Computed values

sapphire (alumina), Si_{Al}-Hf_{Al}, charge +1, spin 1/2, about C3 symmetry, nucleus: Al with 6 O at 1.80 to 2.10 Å, 2.94 Å from the atom with the most spin, mean of 3 alike | PBEsol on HSE06 geometries (remark: this charge is never the stable one; the isotropic part lacks core polarization) | ²⁷Al isotropic hyperfine coupling constant -2.94 MHz | ²⁷Al anisotropic hyperfine constant b (A∥ = a + 2b) 0.55 MHz
wurtzite aluminum nitride, V_{N}-Li_{Al}, charge -2, spin 1/2, about Cs symmetry, nucleus: Al with 3 N at 1.90 to 1.92 Å, with the most spin | PBEsol on HSE06 geometries (remark: the isotropic part lacks core polarization) | ²⁷Al isotropic hyperfine coupling constant 413 MHz | ²⁷Al anisotropic hyperfine constant b (A∥ = a + 2b) 22.0 MHz